crystal & symmetry & system & method & result \\
\hline
tetragonal HfRhAu$_2$ & P4/mmm & - & r²SCAN & formation energy -0.49 eV/atom \\
tetragonal RbAgC$_2$ & P4/mmm & - & LDA & volume 24.6 Å³/atom \\
triclinic PdSe$_2$I$_6$ & P$\bar{1}$ & at p = 4 GPa & r2SCAN+D3(BJ) & lattice constant a 4.222 Å; lattice constant b 7.309 Å; lattice constant c 10.10 Å; density 6.164 g/cm³; mean distance to the nearest neighbour 2.552 Å; mean distance from the I site to its first shell of neighbours 2.607 Å \\
rhombohedral In$_3$GaAlP$_5$ & R3m & - & HSE06 & calculated band gap 1.62 eV \\
tetragonal SrMgPdGe$_2$ & I$\bar{4}$m2 & - & r²SCAN & lattice constant a 4.314 Å; lattice constant c 11.17 Å; density 5.808 g/cm³; mean distance to the nearest neighbour 2.722 Å \\
monoclinic magnesium metastannate & P2$_1$/m & - & HSE06+D3 & mean distance from the Sn site to its 4 nearest neighbours 1.960 Å \\
tetragonal Sc$_2$RuSn & P4/mmm & - & r²SCAN & resistivity times mean free path, ρλ (in the basal plane) 24.39 10⁻¹⁶ Ω m²; resistivity times mean free path, ρλ (along c) 18.18 10⁻¹⁶ Ω m² \\
rhombohedral Sc$_2$PbSnO$_6$ & R3 & (0001) plane strained biaxially by +3% & PBEsol & calculated band gap 2.08 eV \\